First-principles data

Cr6 Ga1 Ge5 Tm1 (space group Pm, No. 6)
functional: r²SCAN
bulk elastic modulus: 91 GPa

kesterite Ag2ZnSnTe4, temperature: 300, mass of: Sn, mass: 28.0
functional: Boltzmann equation in r²SCAN, with Sn's mass set to 28
average lattice thermal conductivity at 300 K (BTE, r2SCAN) with the atomic mass of one element changed: 1.57 W/m-K
largest principal value of the r2SCAN BTE lattice thermal conductivity tensor at 300 K with the mass of one element artificially altered: 1.64 W/m-K
κ_lat along the lowest-conductivity axis (T = 300 K, BTE, r²SCAN, mass of one atomic species changed): 1.53 W/m-K
κ_lat anisotropy ratio (max/min) at 300 K from the r2SCAN phonon BTE with mass substitution on a single element: 1.07
direction-averaged κ_L at 300 K without isotope scattering (r2SCAN phonon BTE, modified atomic mass for one element): 1.58 W/m-K
mean fractional linewidth ⟨Γ/ω⟩ at T = 300 K from the phonon BTE (r2SCAN, one element assigned a different mass): 3.53 %

Ca3 O6 Pd2 (space group C2/c, No. 15)
functional: r²SCAN
formation energy: -2.04 eV per atom

Cr2 Mn2 Ni2 O9 (space group P-3c1, No. 165), (0001) surface
functional: r²SCAN+U
remark: may be polar
surface energy γ: 1.69 J/m^2

Cu1 Hf1 Nb2 (space group C2/m, No. 12)
functional: r²SCAN, harmonic
r2SCAN-calculated lowest optical vibrational frequency at Γ (minus sign for imaginary modes): 37 cm-1
ω_max(Γ) (r2SCAN, no LO-TO splitting): 216 cm-1
lowest r2SCAN phonon frequency at zone-boundary points q = G/2 (negative if imaginary): 3 cm-1
softest unstable phonon frequency calculated with the r2SCAN functional (negative, or 0 if there is none): 0 cm-1
highest phonon frequency calculated with r2SCAN: 216 cm-1
mean phonon wavenumber at the r²SCAN level: 137 cm-1

Ba5 Bi6 O18 (space group P1, No. 1)
functional: r²SCAN
lowest plasma energy ħω_p over all polarisations: 0.18 eV
ω_p,mid/ω_p,max (principal values): 1
solar absorptance of a flat surface: 72 %
light transmittance τ_v of a layer of thickness 10 nm under daylight illumination: 80 %
Q_LSP (−ε′/ε″) at 633 nm: 0.00
reflectance at 633 nm: 12 %

Hg1 Te3 (space group C2, No. 5), temperature: 300, bands: hse06, carriers: electrons, doping: 19
functional: AMSET without the carriers' screening of phonons (r²SCAN's bands fitted to HSE06's, with spin-orbit coupling)
fraction of electron scattering due to polar phonons in the pure crystal at 300 K: 80 %
Fröhlich scattering rate for electrons in the pristine material at 300 K: 35.1 per ps
electrical conductivity at an electron concentration of 10¹⁹ cm⁻³ and 300 K (AMSET): 340 S/cm
S (AMSET, n_e = 10¹⁹ cm⁻³, T = 300 K): -148 μV/K

Br6 H8 O8 Zn5 (space group P-1, No. 2)
functional: r²SCAN+rVV10
calculated E_P at the smallest direct gap: 0.00 eV

Cu1 Ni1 P4 (space group P2/m, No. 10)
functional: r²SCAN
mass per unit volume: 4.69 g cm⁻³
ΔE vs. competing phases: 144 meV/atom
energy of cohesion: 3.84 eV per atom
density of states at the Fermi level: 0.34 per eV per atom

Cs3 Hf2 K1 O6 (space group P2_1/m, No. 11)
functional: r²SCAN
formation energy: -2.69 eV per atom

CuPdO2 (space group I41/amd)
functional: r²SCAN+U
cell volume per atom: 11.7 A^3/atom

Bi2 In1 La1 (space group P2_1/m, No. 11)
functional: r²SCAN
mass per unit volume: 8.76 g cm⁻³
ΔE vs. competing phases: 6 meV/atom
energy of cohesion: 3.42 eV per atom
density of states at the Fermi level: 0.28 per eV per atom